Calculated properties

compound  space group  system  theory  remark  result
Cu₃TaTe₄  P-43m, no. 215  (100) face  r²SCAN  -  γ_surf 0.4 J m-2
LuYO₂(O₂)  P3m1, no. 156  -  HSE06  -  calculated smallest direct gap 5.01 eV
Sn₃WO₆  C2/c, no. 15  (112) face  r2SCAN+rVV10  perhaps lowered by a distortion  γ_surf 0.2 J m-2
SnGeSi2  I-42d  -  HSE06  -  a-axis lattice thermal conductivity at 300 K (BTE, HSE06) 59.17 W/(m K); lattice thermal conductivity along the b axis at 300 K from the Boltzmann transport equation with HSE06 59.17 W/(m K); c-axis lattice thermal conductivity at 300 K from the Boltzmann transport equation with HSE06 52.85 W/(m K); MFP below which phonons contribute 50% of κ_lat at 300 K (HSE06, BTE) 706.9 nm; HSE06-BTE average κ_lat at 300 K with no isotope scattering 73.12 W/(m K); relative contribution of four-phonon processes to the scattering of heat-carrying modes at 300 K, from the Boltzmann transport equation with HSE06 10.0 %